Simulation summary

## rutile iridium dioxide, (001) plane strained biaxially by -1.2%
PBEsol results
bulk resistivity at room temperature: 7.5 μΩ cm
experiment: unstrained IrO2 (rutile, P42/mnm): resistivity = 49 μΩ cm (300 K)

## cubic antiperovskite potassium auride oxide, (001) plane strained biaxially by -0.5%
r2SCAN results
ρ_calc: 3.868 g/cm3
mean NN distance: 2.820 Å
shortest bond length from K to its first coordination sphere: 2.601 Å
maximum first-shell bond length around potassium: 2.619 Å
lattice strain perpendicular to the (001) planes: 0.178 %